First-principles data

With r2SCAN meta-GGA, we obtain for CaSc2Pt3 (space group P4/mmm) a cell parameter a of 3.322 Å, a cell length c of 10.29 Å, a density ρ of 10.46 g/cc and a ⟨d_NN⟩ of 2.837 Å.

With r2SCAN meta-GGA, we obtain for Sr2IrPtGa4 (space group Amm2) (-1.5% biaxial strain in the (001) plane) a cell parameter a of 7.273 Å, a b lattice parameter of 4.097 Å, a cell length c of 11.41 Å, a density ρ of 8.219 g/cc, a ⟨d_NN⟩ of 2.684 Å and a minimum first-shell coordination distance d_min of Ir of 2.534 Å.

With DFT (PBEsol), we obtain for Pt4CuAl3 (space group Pmmm) (at 1.5 GPa) a cell parameter a of 3.545 Å, a b lattice parameter of 3.951 Å, a cell length c of 7.896 Å, a density ρ of 13.88 g/cc, a ⟨d_NN⟩ of 2.619 Å and an average first-shell bond length around the Pt site of 2.714 Å.

With HSE06 hybrid DFT, we obtain for ZnTe (space group P42/mnm) a cell parameter a of 7.483 Å, a cell length c of 4.363 Å, a density ρ of 5.247 g/cc, a ⟨d_NN⟩ of 2.639 Å, a minimum first-shell coordination distance d_min of Te of 2.639 Å and a distance from Te to its farthest first-shell neighbor of 2.694 Å. Measurements on ZnTe (cubic, F-43m) find a density of 5.72 g/cm³ (298 K).

With r2SCAN meta-GGA, we obtain for ordered W0.5Mo0.5P0.5As1.5 (space group Cm) a cell parameter a of 8.932 Å, a b lattice parameter of 3.302 Å, a cell length c of 7.672 Å, a density ρ of 9.061 g/cc, a ⟨d_NN⟩ of 2.480 Å and a ∠(a, c) of the conventional cell of 119.9 °.

With r2SCAN meta-GGA, we obtain for CuSn2Sb3 (space group Cm) a cell parameter a of 7.736 Å, a b lattice parameter of 13.42 Å, a cell length c of 7.746 Å, a density ρ of 5.837 g/cc, a ⟨d_NN⟩ of 2.670 Å and a ∠(a, c) of the conventional cell of 109.5 °.

With DFT (PBEsol), we obtain for FePd4Ni4 (space group C2/m) (+2% biaxial strain in the (100) plane) a cell parameter a of 8.007 Å, a b lattice parameter of 3.806 Å, a cell length c of 7.923 Å, a density ρ of 10.30 g/cc, a ⟨d_NN⟩ of 2.538 Å and a minimum first-shell coordination distance d_min of Fe of 2.572 Å.

Calculations on Fe2CoNiB4 (space group Pm) (Amm2 order) with r2SCAN meta-GGA yield a cell parameter a of 2.885 Å, a b lattice parameter of 5.954 Å, a cell length c of 3.922 Å, a density ρ of 7.225 g/cc and a ⟨d_NN⟩ of 1.954 Å.